DFT results

According to RPBE//r²SCAN+rVV10, the reaction 2 PC6H6O3* → PC6H6O2* + PC6H5O3* + HO* at a full inhibitor layer of phenylphosphonic acid (bound by PhPO3H2 → PC6H6O3* + ½ H2; 4.5 per nm²) on pristine (100) surface of TiN (1.78 nm² cell) (remark: r2SCAN+rVV10 missed its lab check on layers' densities and losses; a higher saddle may lie on the way; other bonds change too) has an activation barrier of 1.77 eV.

According to r²SCAN+rVV10, the reaction RuO4 → RuO3* + O* at a full inhibitor layer of octylphosphonic acid (bound by OctPO3H2 → PC8H18O3* + ½ H2; 5.7 per nm²) on pristine Ru(0001) (1.57 nm² cell) (remark: not checked against measurements; its electronic state is in doubt; the top may be a constrained point on the way into the layer) has a ΔETS (vs. separated reactants) of 1.73 eV and a ΔETS = ETS(with inhibitor) − ETS(without inhibitor), best site on each surface of 6.99 eV.

According to transition-state theory on rev-vdW-DF2//r²SCAN+rVV10, the reaction MoCl5 → MoCl4* + Cl* at a full inhibitor layer of phenylphosphonic acid (bound by PhPO3H2 → PC6H6O3* + ½ H2; 2.0 per nm²), less one molecule per cell, on pristine W(110) (1.48 nm² cell, gas at 10 Pa) (remark: not checked against measurements; from a constrained structure, not a true saddle; other bonds change too; the product can fall back, so it assumes a further step that takes 1 s; with estimated vibrations) has a log10 of the net rate per site in s⁻¹ at 250 °C, ignoring competing reactions of 3.6, a log10 of the net rate per site in s⁻¹ at 400 °C, ignoring competing reactions of 3.1 and a log10 of the net rate per site in s⁻¹ at 550 °C, ignoring competing reactions of 2.7.

At the transition-state theory on optB88-vdW//r²SCAN+rVV10 level, (tert-butylimido)tris(dimethylamido)tantalum adsorbed on a full inhibitor layer of (dimethylamino)trimethylsilane (bound by SiMe3(NMe2) → SiC5H14N* + ½ H2; 2.0 per nm²), less one molecule per cell, on bare Mo(110) (1.54 nm² cell, gas at 10 Pa) (remark: not checked against measurements; with estimated vibrations) shows a log10(θ) at adsorption-desorption equilibrium for the intact molecule, 250 °C, reactions ignored of 0.0.